olivine-type LiO$_{4}$ScSi; HSE06; ΔE$_{f}$ -3.1 eV per atom
Ag$_{15}$Ge$_{2}$N$_{32}$P$_{15}$ (P1, #1); r2SCANh; ΔE$_{f}$ -0.2 eV per atom
CrF$_{6}$Na (Pnma, #62); r2SCAN+U+rVV10; ΔE$_{f}$ -2.5 eV per atom
B$_{3}$F$_{12}$Y (Fm$\bar{3}$c, #226); r2SCAN; ΔE$_{f}$ -3.4 eV per atom
Li$_{4}$S$_{2}$Si$_{2}$Sr (P$\bar{3}$m1, #164); r2SCAN; ΔE$_{f}$ -1.1 eV per atom
Al$_{8}$Lu$_{3}$Tm (Pmmm, #47); r2SCAN; ΔE$_{f}$ -0.5 eV per atom
Mg2Nb2CSe2Cl2 (P-3m1); optB86b-vdW; ΔE$_{f}$ -1.2 eV per atom
Li$_{2}$Sb$_{3}$Sc$_{6}$Se$_{6}$ (P$\bar{3}$1m, #162); PBEsol; ΔE$_{f}$ -1.4 eV per atom
Br$_{2}$SZn (R3m, #160); r2SCAN; ΔE$_{f}$ -0.7 eV per atom
SSb$_{2}$Sc$_{2}$SrZr$_{2}$ (I4/mmm, #139); r2SCAN; ΔE$_{f}$ -1.2 eV per atom
As$_{4}$MgSn$_{2}$Zn (I$\bar{4}$, #82); r2SCAN; ΔE$_{f}$ -0.3 eV per atom
Rb2PdS (Cmcm); HSE06; ΔE$_{f}$ -0.8 eV per atom
Pd6Hg2B (Fm-3m); r2SCAN; ΔE$_{f}$ -0.3 eV per atom
Al$_{17}$LiTe$_{32}$Zn$_{6}$ (P1, #1); HSE06; ΔE$_{f}$ -0.6 eV per atom
CuH$_{2}$O$_{8}$S$_{2}$ (P$\bar{1}$, #2); r2SCAN+U+rVV10; ΔE$_{f}$ -1.3 eV per atom
PdSiTl (P2$_{1}$3, #198); r2SCAN; ΔE$_{f}$ -0.1 eV per atom
Cd$_{11}$Hg$_{5}$P$_{32}$ (P1, #1); r2SCAN+rVV10; ΔE$_{f}$ -0.1 eV per atom
ClFO$_{4}$ThY$_{2}$ (P$\bar{3}$m1, #164); r2SCAN+rVV10; ΔE$_{f}$ -3.9 eV per atom
chalcopyrite MgSiP2 (I-42d); HSE06; ΔE$_{f}$ -0.5 eV per atom
C$_{3}$Nb$_{2}$Ti (Immm, #71); r2SCAN; ΔE$_{f}$ -0.8 eV per atom
AgAl$_{2}$F$_{8}$Na (P2$_{1}$/c, #14); HSE06; ΔE$_{f}$ -3.2 eV per atom
Li$_{3}$O$_{4}$V (I$\bar{4}$3m, #217); r2SCAN+U; ΔE$_{f}$ -2.4 eV per atom
BiW2O6 (C2/c); r2SCAN; ΔE$_{f}$ -1.9 eV per atom
C$_{2}$HfTi (P4/mmm, #123); r2SCAN; ΔE$_{f}$ -1.0 eV per atom